We ran MS1 on tetragonal Cr3Sr2As2O2 (I4/mmm, tetragonal) (spin polarization neglected) and found that its DOS within ~0.4 eV of EF is 0.703 states/eV per atom.

When Sc3YN2 (P63/mmc) (+2.4% biaxial strain in the (0001) plane, other dimensions held) is calculated with DFT (PBEsol), the DOS within ~0.4 eV of EF is 0.760 states/eV per atom, the E_strain is 15.93 meV/atom and the average in-plane normal stress (+ tensile, − compressive) is 6.210 GPa.

We ran DFT (PBEsol) on tetragonal intermetallic Co2Sn3 (P-4c2, tetragonal) (biaxial ε∥ = +2%, (001) plane) and found that its DOS within ~0.4 eV of EF is 0.728 states/eV per atom, its spin polarization ratio near the Fermi energy is -11.81 %, its maximum local spin moment is 0.577 Bohr magnetons and its average in-plane normal stress (+ tensile, − compressive) is 4.055 GPa.

We ran r2SCAN+D3(BJ) on trigonal V2WS2Se4 (P3m1, trigonal) (spin polarization neglected) and found that its DOS within ~0.4 eV of EF is 0.508 states/eV per atom.

We ran HSE06 hybrid DFT on tetragonal intermetallic PtIn2 (I4/mcm, tetragonal) and found that its DOS within ~0.4 eV of EF is 0.339 states/eV per atom.

We ran DFT (PBEsol) on Zr3TaNb8 (R3m) (+1% biaxial strain in the (10-10) plane) and found that its DOS within ~0.4 eV of EF is 1.430 states/eV per atom, its E_strain is 1.980 meV/atom and its average in-plane normal stress (+ tensile, − compressive) is 1.635 GPa.

We ran OFR2 on hexagonal Sc6ZnS2 (scandium zinc sulfide) (P-62c, hexagonal) and found that its DOS within ~0.4 eV of EF is 1.043 states/eV per atom.

When rhombohedral Ru2TaZrBa4O12 (R-3m, rhombohedral) ((0001)-plane biaxial strain: +1%, cell clamped out of plane) is calculated with r2SCAN meta-GGA, the DOS within ~0.4 eV of EF is 0.226 states/eV per atom, the spin polarization ratio near the Fermi energy is -99.22 %, the maximum local spin moment is 0.958 Bohr magnetons, the E_strain is 2.609 meV/atom and the average in-plane normal stress (+ tensile, − compressive) is 2.822 GPa.

We ran DFT (PBEsol) on monoclinic Cu2SiSe3 (Cm, monoclinic) (ordered Cm structure) and found that its DOS within ~0.4 eV of EF is 0.295 states/eV per atom and its configurational energy (Cc ordering taken as zero) is 89.29 meV/atom.

We ran r2SCAN meta-GGA on monoclinic intermetallic Mo4Pd5Pt3 (C2, monoclinic) and found that its DOS within ~0.4 eV of EF is 0.614 states/eV per atom.

When triclinic C4N5S3 (P-1, triclinic) (at 1.5 GPa) is calculated with BEEF-vdW, the DOS within ~0.4 eV of EF is 0.173 states/eV per atom.

When MnFe3 (Fm-3m) is calculated with DFT-LDA, the DOS within ~0.4 eV of EF is 1.382 states/eV per atom, the spin polarization ratio near the Fermi energy is 39.85 % and the maximum local spin moment is 1.999 Bohr magnetons.

We ran BEEF-vdW on tetragonal intermetallic MnAu14Sn (P4/mmm, tetragonal) and found that its DOS within ~0.4 eV of EF is 0.376 states/eV per atom, its spin polarization ratio near the Fermi energy is -11.12 % and its maximum local spin moment is 4.145 Bohr magnetons.

When Fe14AlGe (Cmmm) is calculated with HSE06 hybrid DFT, the DOS within ~0.4 eV of EF is 0.402 states/eV per atom, the spin polarization ratio near the Fermi energy is -42.95 % and the maximum local spin moment is 3.086 Bohr magnetons.

When monoclinic ordered Ti0.5Zr0.5N (C2/m, monoclinic) (+1.6% strain along the [010] axis, no transverse cell relaxation) is calculated with DFT (PBEsol), the DOS within ~0.4 eV of EF is 0.391 states/eV per atom, the E_strain is 3.818 meV/atom and the uniaxial stress (+ tensile, − compressive) is 7.304 GPa.

We ran HISS on monoclinic intermetallic Ti4CoNiAl5 (Pm, monoclinic) (biaxial ε∥ = -3%, (010) plane) and found that its DOS within ~0.4 eV of EF is 0.323 states/eV per atom, its E_strain is 25.82 meV/atom and its average in-plane normal stress (+ tensile, − compressive) is -9.542 GPa.

We ran vdW-DF3-opt1 on triclinic C18H10F2N2O4 (P-1, triclinic) (at 2 GPa) and found that its DOS within ~0.4 eV of EF is 0.077 states/eV per atom.

We ran r2SCAN meta-GGA on monoclinic intermetallic Mg4Zr4CuPd7 (Cm, monoclinic) and found that its DOS within ~0.4 eV of EF is 0.617 states/eV per atom.

We ran r2SCAN meta-GGA on orthorhombic intermetallic Ta11Cr (Cmmm, orthorhombic) (at 8 GPa) and found that its DOS within ~0.4 eV of EF is 1.153 states/eV per atom.

When monoclinic intermetallic Ti4NbMo3Fe4 (P2/m, monoclinic) (at 4 GPa) is calculated with DFT-LDA, the DOS within ~0.4 eV of EF is 1.097 states/eV per atom.

We ran DFT-LDA on trigonal Zr4S2Se5Te (P3m1, trigonal) (biaxial ε∥ = +0.75%, (0001) plane) and found that its DOS within ~0.4 eV of EF is 0.253 states/eV per atom.

When rhombohedral intermetallic Nb7Co6 (R-3m, rhombohedral) (uniaxially strained by +1.5% along [11-20]) is calculated with r2SCAN meta-GGA, the DOS within ~0.4 eV of EF is 1.009 states/eV per atom, the E_strain is 2.717 meV/atom and the uniaxial stress (+ tensile, − compressive) is 4.482 GPa.

When tetragonal Cu3CdSn2O6 (copper cadmium tin oxide) (P4mm, tetragonal) is calculated with mTASK (remark: doubtful: a missing or small moment may come from starting with too little spin, or none), the DOS within ~0.4 eV of EF is 0.215 states/eV per atom.

We ran r2SCAN meta-GGA on orthorhombic Pt3ZnSb2 (platinum zinc antimonide) (Cmcm, orthorhombic) and found that its DOS within ~0.4 eV of EF is 0.372 states/eV per atom.

When orthorhombic intermetallic Pt3Pd2In (Fddd, orthorhombic) (biaxial ε∥ = -1%, (001) plane) is calculated with DFT (PBEsol), the DOS within ~0.4 eV of EF is 0.841 states/eV per atom and the average in-plane normal stress (+ tensile, − compressive) is -2.977 GPa.

When trigonal TaW4MoAs6 (tantalum tungsten molybdenum arsenide) (P3m1, trigonal) is calculated with v2-sregTM, the DOS within ~0.4 eV of EF is 0.994 states/eV per atom.

We ran revTPSS on HfSnPt2S8 (P2/m) and found that its DOS within ~0.4 eV of EF is 0.220 states/eV per atom.

We ran HSE06 hybrid DFT on FePd5Sb (P4/mmm) (-2.25% uniaxial strain along [110]) and found that its DOS within ~0.4 eV of EF is 0.209 states/eV per atom and its maximum local spin moment is 3.927 Bohr magnetons.

We ran r2SCAN meta-GGA on tetragonal intermetallic MnNi5Al (P4/mmm, tetragonal) (remark: not the ground state) and found that its DOS within ~0.4 eV of EF is 0.944 states/eV per atom, its spin polarization ratio near the Fermi energy is -22.42 % and its maximum local spin moment is 3.613 Bohr magnetons.

When tetragonal intermetallic Cr2NiAu (P4/mmm, tetragonal) (uniaxially strained by +1.2% along [110]) is calculated with PBEsol+SOC, the DOS within ~0.4 eV of EF is 1.071 states/eV per atom, the maximum local spin moment is 2.160 Bohr magnetons and the largest orbital moment magnitude on any atom is 0.005 Bohr magnetons.

We ran TASK on Co6PtGe4 (P3m1) (+3% biaxial strain in the (0001) plane, other dimensions held) and found that its DOS within ~0.4 eV of EF is 0.850 states/eV per atom, its spin polarization ratio near the Fermi energy is -60.56 % and its maximum local spin moment is 2.057 Bohr magnetons.

We ran DFT (PBEsol) on trigonal Cr4Ge2CN (P-3m1, trigonal) (spin polarization neglected) and found that its DOS within ~0.4 eV of EF is 0.977 states/eV per atom and its ΔE vs. ferromagnetic start is 0.73 meV per Cr atom.